DFT (PBEsol) gives the (10-10) face of Sc2RuAl3 (P6_3/mmc) (13.7 Å thick) a calculated band gap of 0.0 eV.
hybrid DFT (HSE06) gives Nb2RhCo (P4/mmm) a calculated band gap of 0.0 eV.
DFT (r2SCAN) gives a two-dimensional crystal of CrMnSe4 (P2/m) (2-layer) a calculated band gap of 0.0 eV.
hybrid DFT (HSE06) predicts that the (110) face of Ti3SiO (Cmcm) (6.0 Å thick) has a calculated band gap of 0.0 eV.
hybrid DFT (HSE06) gives the (10-10) face of MgNi4Ga3 (R-3m) (3.6 Å thick) a calculated band gap of 0.0 eV.
hybrid DFT (HSE06) predicts that the (110) face of Ti2WRu (P4/mmm) (10.9 Å thick) has a calculated band gap of 0.0 eV.
hybrid DFT (HSE06) gives the (110) surface of CoPtCu2 (P4mm) (3.8 Å film) a calculated band gap of 0.0 eV.
hybrid DFT (HSE06) predicts that the (110) face of Y3Au2Ga (P4/mmm) (10.0 Å thick) has a calculated band gap of 0.0 eV.
DFT (r2SCAN) gives Sc2Pt4AlGe (Amm2) a calculated band gap of 0.0 eV.
WC predicts that Zn3Al3Ga2 (R-3m) has a calculated band gap of 0.0 eV.
hybrid DFT (HSE06) gives the (11-20) surface of Ta3NbC2N2 (P-6m2) (7.4 Å film) a calculated band gap of 0.0 eV.
hybrid DFT (HSE06) gives the (010) surface of Ti5Sb (Cmmm) (13.0 Å film) a calculated band gap of 0.0 eV.